AgCu6 (R-3), Pt substituting for Ag, 1 in 4 by DFT (r2SCAN) → energy of substitution -1.01 eV